LaFe2Si (space group R-3m), (11-20) surface, film thickness 8.1 Å by r²SCAN+rVV10 → specific surface energy 1.71 J/m^2
Sr4Sn2Bi5 (space group P2/m), (001) surface, film thickness 9.9 Å by r2SCAN meta-GGA → specific surface energy 0.44 J/m^2
Ga3NAsSb (space group Imm2), (100) surface, 11.2 Å film by DFT-LDA (remark: doubtful: it includes the strain energy of another functional's geometry) → specific surface energy 0.43 J/m^2
CaMg5La2 (space group I4/mmm), (100) surface, film thickness 7.4 Å by PET-OMAD-S (machine-learned potential) → specific surface energy 0.65 J/m^2
Ag4ZnIn2 (space group C2/m), (100) surface, film thickness 5.8 Å by r2SCAN meta-GGA → specific surface energy 0.73 J/m^2
Zn3Al (space group P4/mmm), (110) surface, film thickness 9.8 Å by MACE-MPA-0 (machine-learned potential) → specific surface energy 0.73 J/m^2
Ag2CdSiSSe3 (space group Cm), (010) surface, film thickness 4.1 Å by HSE06 hybrid DFT → specific surface energy 0.31 J/m^2
MoIr2 (space group Pnma), (100) surface, film thickness 4.8 Å by r2SCAN meta-GGA → specific surface energy 2.95 J/m^2
TaNbCrRu (space group P4mm), (110) surface, film thickness 4.4 Å by DFT (PBEsol) → specific surface energy 2.81 J/m^2
SrTe3 (space group P-42_1m), (100) surface, film thickness 11.6 Å by PET-OMat-S (machine-learned potential) → specific surface energy 0.12 J/m^2
MnFe4Ni (space group Amm2), (010) surface, 7.1 Å film by PET-OMat-S (machine-learned potential) → specific surface energy 2.41 J/m^2
PoGa2Se4 (space group I4/m), (100) surface, 3.8 Å film by r2SCAN meta-GGA → specific surface energy 0.41 J/m^2
Al2C (space group P6_3/mmc), (10-10) surface, film thickness 13.5 Å by DFT (PBEsol) → specific surface energy 1.33 J/m^2
MgLaPdSi2 (space group I-4m2), (100) surface, 8.3 Å film by r²SCAN+D3(BJ)-ATM+SOC (remark: doubtful: it includes the strain energy of another functional's geometry) → specific surface energy 1.63 J/m^2
Pt4Cu3 (space group I4/mmm), (100) surface, film thickness 4.1 Å by HSE06 hybrid DFT (remark: doubtful: it includes the strain energy of another functional's geometry) → specific surface energy 1.91 J/m^2
CrMoCN (space group P-3m1), (11-20) surface, 5.5 Å film by r2SCAN meta-GGA (remark: doubtful) → specific surface energy 2.75 J/m^2
SrHfPt (space group P4/nmm), (100) surface, 9.3 Å film by SevenNet-0 (machine-learned potential) → specific surface energy 0.70 J/m^2
Y2CuTe (space group Cmcm), (010) surface, film thickness 11.2 Å by PET-OMat-S (machine-learned potential) → specific surface energy 0.20 J/m^2
Nb2CSb (space group R-3m), (11-20) surface, film thickness 8.2 Å by PET-MAD-S 1.6 (machine-learned potential) → specific surface energy 1.90 J/m^2
AuCu3 (space group I4/mmm), (100) surface, film thickness 5.6 Å by r2SCAN meta-GGA → specific surface energy 1.52 J/m^2
La2ZnSi (space group P2_1/m), (010) surface, film thickness 4.1 Å by vdW-DF3-opt1 (remark: doubtful: it includes the strain energy of another functional's geometry) → specific surface energy 1.06 J/m^2
Ti4NO (space group I4_1md), (110) surface, film thickness 12.3 Å by DFT-LDA (remark: doubtful: it includes the strain energy of another functional's geometry) → specific surface energy 3.33 J/m^2
Ga2AlAsSe3 (space group Cm), (010) surface, film thickness 9.7 Å by WC (remark: doubtful: it includes the strain energy of another functional's geometry) → specific surface energy 0.49 J/m^2
Ti4TaN4 (space group I4/m), (100) surface, 13.3 Å film by r²SCAN+D3(BJ)-ATM+SOC (remark: doubtful: it includes the strain energy of another functional's geometry) → specific surface energy 2.74 J/m^2
strontium pyrotantalate (space group C2/m), (110) surface, film thickness 11.2 Å by DFT (PBEsol) → specific surface energy 0.60 J/m^2
LaPd4Ge2 (space group P42/mnm), (001) surface, 9.8 Å film by r2SCAN meta-GGA → specific surface energy 1.44 J/m^2
Pt3Ni (space group I4/mmm), (100) surface, 7.7 Å film by r2SCAN meta-GGA (remark: doubtful: it includes the strain energy of another functional's geometry) → specific surface energy 2.06 J/m^2
V5Mo (space group C2/m), (010) surface, film thickness 8.5 Å by HISS (remark: doubtful: it includes the strain energy of another functional's geometry) → specific surface energy 2.78 J/m^2
CsRb3Au4 (space group R-3m), (11-20) surface, film thickness 11.5 Å by HISS (remark: doubtful: it includes the strain energy of another functional's geometry) → specific surface energy 0.15 J/m^2
CaRuAsF (space group P4/nmm), (100) surface, film thickness 6.0 Å by vdW-DF (remark: doubtful: it includes the strain energy of another functional's geometry) → specific surface energy 1.23 J/m^2
KSnH (space group P2_1/m), (010) surface, film thickness 6.9 Å by r2SCAN meta-GGA → specific surface energy 0.31 J/m^2
Ta6Nb (space group R-3), (10-11) surface, film thickness 8.2 Å by vdW-DF (remark: doubtful: it includes the strain energy of another functional's geometry) → specific surface energy 2.59 J/m^2